First-principles data

- Pb3CdSeTe3 in Amm2, No. 38: HSE calculated bandgap energy 0.51 eV